First-principles data

compound  space group  case  functional  result
2H-tantalum disulfide  -  (0001) in-plane biaxial strain of -3%  rVV10  lowest optical phonon frequency at Γ (imaginary shown as negative) 24.71 cm^-1
tetragonal AlB$_{4}$N$_{5}$  I$\bar{4}$m2, tetragonal  pressurized to 5 GPa  r2SCAN  lowest optical phonon frequency at Γ (imaginary shown as negative) 256.7 cm^-1; mean phonon thermal conductivity κ$_{ph}$ at a temperature of 300 K 261.9 W m-1 K-1; phonon thermal conductivity κ$_{ph}$ in the plane normal to c at 300 K 319.9 W m-1 K-1; directionally averaged lattice thermal conductivity at 300 K without isotope scattering 307.4 W m-1 K-1
cubic YGaF$_{6}$  Fm$\bar{3}$m, cubic  -  LDA  lowest optical phonon frequency at Γ (imaginary shown as negative) -27.97 cm^-1; average high-frequency dielectric constant 2.076; static refractive index n(0) averaged over directions 1.441; birefringence (n$_{e}$ − n$_{o}$) 0.000
trigonal TaMo$_{3}$Se$_{7}$Te  P3m1, trigonal  pressurized to 3 GPa  r²SCAN+D3(BJ)  lowest optical phonon frequency at Γ (imaginary shown as negative) 21.26 cm^-1